According to rev-vdW-DF2, AlH(acac) adsorbed on Al-terminated θ-CuAl2(001) (acac: acetylacetonate) (remark: the surface itself rearranges) has a shortest Al-Al bond length at the adsorbate/surface interface of 2.60 Å, a minimum bond length from adsorbed-species oxygen to surface aluminum of 1.84 Å, a minimum bond length from adsorbed-species carbon to surface aluminum of 2.10 Å, a longest C–C bond in the adsorbed species of 1.52 Å, a r_max(Al–O), adsorbate-internal bonds of 1.89 Å and a r_max(C–O), adsorbate-internal bonds of 1.51 Å.
According to rev-vdW-DF2, surface-bound AlH2Br on aluminum-terminated Al3Ta(110) has a shortest Al-Al bond length at the adsorbate/surface interface of 2.62 Å, a minimum bond length from adsorbed-species aluminum to surface tantalum of 2.71 Å, a minimum bond length from adsorbed-species hydrogen to surface aluminum of 1.76 Å, a length of the Al–Br bond in the adsorbed state of 2.32 Å and a length of the Al–H bond in the adsorbed state of 1.77 Å.
At the rev-vdW-DF2 level, adsorbed AlH(N(CH3)2) on RuAl(100) with Al termination shows a shortest Al-Al bond length at the adsorbate/surface interface of 2.63 Å, a minimum bond length from adsorbed-species aluminum to surface ruthenium of 3.00 Å, a minimum bond length from adsorbed-species nitrogen to surface aluminum of 2.01 Å, a minimum bond length from adsorbed-species hydrogen to surface aluminum of 1.76 Å, a length of the Al–N bond in the adsorbed state of 2.02 Å and a length of the C–N bond in the adsorbed state of 1.48 Å.
At the rev-vdW-DF2 level, Al(CH3CH(CH2)CH3)2F(ads) on Al3Ti(110) (Al termination) (remark: some starts fell apart, so it may be short-lived) shows a shortest Al-Al bond length at the adsorbate/surface interface of 2.68 Å, a minimum bond length from adsorbed-species aluminum to surface titanium of 2.88 Å, a minimum bond length from adsorbed-species carbon to surface aluminum of 2.27 Å, a minimum bond length from adsorbed-species fluorine to surface aluminum of 1.88 Å, a r_max(Al–C), adsorbate-internal bonds of 2.19 Å and a longest C–C bond in the adsorbed species of 1.55 Å.